{"formula": "YSbO3", "sg": "R3m", "xc": "MACE-MPA-0 (machine-learned potential)", "remark": "without LO-TO splitting", "maximum zone-center phonon frequency (no LO-TO splitting) [cm-1]": 643}
{"formula": "GaIn5AsPSb4", "sg": "Cm", "case": "uniaxially strained by +1% along [100], zero transverse strain", "xc": "PET-MAD-S 1.6 (machine-learned potential)", "remark": "without LO-TO splitting", "maximum zone-center phonon frequency (no LO-TO splitting) [cm-1]": 287}